rhodium thermal ALD on Rh(211), metal precursor [RhCl(PF₃)₂]2, co-reactant H₂, doses: 10 Pa for 2 s then 100 Pa for 10 s, with 5 s purges | a mean-field microkinetic model on RPBE//rev-vdW-DF2 (worse than guessing on published processes) (remark: this model missed its lab check; every site acts as a step edge in the model; unlimited, CVD-like growth from an endless supply of gas) | net Rh growth per cycle (400 °C): 84 atoms/nm²